Computed values

formula; symmetry; system; theory; remark; engineering shear strain γ_m corresponding to the stress maximum [%]
Al3Sc; Pm-3m; L12 structure, in shear on (111) along [-1-12], other stresses relaxed; r²SCAN; "not checked against measurements; in r2SCAN an instability sets in before the peak"; 31.5
zirconium nitride ZrN; #225; under (110)[1-10] shear, all other stress components relaxed; r²SCAN; "not checked against measurements; in r2SCAN an instability sets in before the peak"; 18.8